DFT results

Mo((CH3)3CN)2(NH3) adsorbed on Mo/N-terminated β-Mo2N(001)
functional: optB88-vdW//rev-vdW-DF2
remark: the same calculation in rev-vdW-DF2 missed its lab check; the program warned about an electronic state
ΔE_form (ref. Mo(s), CH4(g), NH3(g), H2(g)): 2.35 eV

CHC on CN-precovered Ru(0001) (3.9 CN/nm²), simulation cell of 1.02 nm² in the surface plane
functional: r2SCAN+rVV10//rev-vdW-DF2
remark: the same calculation in rev-vdW-DF2 missed its lab check on clean surfaces
formation energy referenced to gas-phase CH4 and H2: 2.61 eV
coverage-induced change in adsorption energy from the clean surface (positive if weaker): 0.62 eV

cyclo[C(CHCH3)CCHCHCH]* on Si-terminated NiSi2(111)
functional: r2SCAN+rVV10//rev-vdW-DF2
remark: the same calculation in rev-vdW-DF2 missed its lab check
formation energy referenced to gas-phase CH4 and H2: 7.73 eV

+2 charge state of a peroxide created by self-trapping of holes in a-In-Ga-O (In-to-Ga ratio of 2 to 1), localized within a few Å of an O site at the valence band maximum, originally coordinated by one Ga (1.88 Å) and two In (2.09, 2.55 Å), Fermi level at the CBM, referenced to the defect-free film
functional: DD-PBE0
remark: a learned potential made the glass; not checked against measurements, and a related check on crystals missed; one site in one model
charged-state formation energy (q = +2): 2.97 eV

CNH on N/Ti-terminated TiN(100)
functional: r2SCAN+rVV10//rev-vdW-DF2
remark: the same calculation in rev-vdW-DF2 missed its lab check
ΔE_form with CH4, NH3 and H2 gases as the energy reference: 2.98 eV

oxygen vacancy in amorphous In–Ga–Zn–O (In:Ga:Zn = 5:1:6), averaged over 7 sites, each O site surrounded by 2 In + 2 Zn, Fermi level at the conduction band minimum, referenced to ½O2
functional: HSE
remark: a learned potential made the glass; not checked against measurements; some of its traps are shallow in r2SCAN, and may ionise in a larger cell
charged-state formation energy (q = 0): 3.00 eV

cyclo[CCHCHCHCH] adsorbed on Mo/Si-terminated tetragonal MoSi2(110)
functional: r2SCAN+rVV10//rev-vdW-DF2
remark: the same calculation in rev-vdW-DF2 missed its lab check
formation energy referenced to gas-phase CH4 and H2: 5.79 eV

interstitial O in a-InGaZnO4 cooled at a rate of 270 K ps⁻¹, at a site where it rests at charge 0 as a peroxide ion, with O bonded to Ga at 1.90 Å, Ga at 2.04 Å, and O bonded to In at 2.31 Å, Zn at 2.31 Å, In at 2.63 Å, Fermi level at the conduction band minimum, against ½O2
functional: HISS
remark: a learned potential made the glass; not checked against measurements, and a related check on crystals missed; one site in one model
charged-state formation energy (q = 0): 0.85 eV
charged-state formation energy (q = -2): -1.85 eV

SiFI adsorbed on Si-terminated NbSi2(10-12)
functional: r2SCAN+rVV10//rev-vdW-DF2
remark: the same calculation in rev-vdW-DF2 missed its lab check; some starts fell apart, so it may be short-lived
E_form using HF, SiH4, HI and H2 gases as references: -2.68 eV

CH3CHC(O)CHCCC adsorbed on Ir(211)
functional: rev-vdW-DF2
remark: this method missed its lab check
ΔE_form with CH4, H2O and H2 gases as the energy reference: 6.84 eV

adsorbed COOH on Ni–Si-terminated NiSi(010) (lattice constants ordered b < a < c)
functional: RPBE//rev-vdW-DF2
remark: the same calculation in rev-vdW-DF2 missed its lab check
ΔE_form with H2O, CH4 and H2 gases as the energy reference: 1.85 eV

RuH(PF3)3 on the Ru/Si-terminated CsCl-type RuSi(110) surface
functional: rev-vdW-DF2
remark: this method missed its lab check
ΔE_form (ref. Ru(s), HF(g), PH3(g), H2(g)): -7.85 eV

F_i in a-Ga-Zn-O (Ga:Zn = 1:5), fluoride site at q = -1, F–Zn bond lengths 2.02, 2.04 and 2.37 Å, EF at the CBM, referenced to ½F2
functional: HSE
remark: a learned potential made the glass; not checked against measurements; one site in one model; includes a lasting rearrangement of the glass
charged-state formation energy (q = -1): -3.42 eV

AlH(N(CH3)3) adsorbed on Al-terminated Al3Ti(110)
functional: rev-vdW-DF2
remark: this method missed its lab check
ΔE_form (ref. Al(s), CH4(g), NH3(g), H2(g)): 1.47 eV

CH3CCHC on Co/Si-terminated CoSi(100)
functional: RPBE//rev-vdW-DF2
remark: the same calculation in rev-vdW-DF2 missed its lab check
formation energy referenced to gas-phase CH4 and H2: 5.43 eV

oxygen interstitial (O_i) in a-In-Ga-Zn-O with In:Ga:Zn = 2:3:1, at a site where it rests at charge 0 as a peroxide ion, with O bonded to Ga at 1.94 Å, In at 2.25 Å, Ga at 2.29 Å, and O bonded to In at 2.21 Å, In at 2.35 Å, Fermi level at the conduction band minimum, against ½O2
functional: r²SCAN
remark: a learned potential made the glass; not checked against measurements, and a related check on crystals missed; one site in one model
charged-state formation energy (q = 0): 0.90 eV
charged-state formation energy (q = -2): -0.91 eV